DFT results

- Zn2SnO4 (P4122) with 6.25% Ti substitution for Zn (1.5×10²¹ cm⁻³), periodically repeated neutral dopants, site with 6 O neighbors and point symmetry 2, r2SCAN lattice constants of the pristine host, no SOC: r²SCAN (remark: not checked against measurements) Ti-projected weight of the conduction-band edge 1.0 %, minority-minus-majority spin splitting of the conduction band minimum (CBM) 0.014 eV